We ran rVV10 on Y$_2$O$_2$BrI (P4mm, tetragonal) and found that its bulk modulus is 39 GPa.
When RbNaCuAs (P2$_1$/m, monoclinic) is calculated with DFT (r2SCAN), the bulk modulus is 17 GPa.
When Ta$_5$VCr$_2$ (I4/mmm, tetragonal) is calculated with DFT (r2SCAN), the bulk modulus is 209 GPa.
When Sc$_4$AsTe$_4$ (I4/m, tetragonal) is calculated with PET-OMAD-S (machine-learned potential), the bulk modulus is 55 GPa.
When MnFeNi$_5$Ga (Amm2, orthorhombic) is calculated with DFT-PBEsol, the bulk modulus is 187 GPa.
We ran MACE-MPA-0 (machine-learned potential) on WMo$_2$Al$_8$ (C2/m, monoclinic) and found that its bulk modulus is 152 GPa.
We ran DFT-PBEsol on Cu$_2$CdSiS$_2$Te$_2$ (Fmm2, orthorhombic) and found that its bulk modulus is 66 GPa.
We ran MACE-MPA-0 (machine-learned potential) on Ba$_2$PI (R$\bar{3}$m, rhombohedral) and found that its bulk modulus is 19 GPa.
We ran PET-MAD-S 1.6 (machine-learned potential) on BaScP (P4/nmm, tetragonal) and found that its bulk modulus is 26 GPa.
When PdNi$_2$Ge$_2$ (Pm, monoclinic) is calculated with DFT-PBEsol, the bulk modulus is 169 GPa.
When Cu8Sb (I4/mmm) is calculated with DFT-PBEsol, the bulk modulus is 147 GPa.
We ran DFT-PBEsol on W$_3$Ta$_2$MoAl$_2$ (Pm, monoclinic) and found that its bulk modulus is 237 GPa.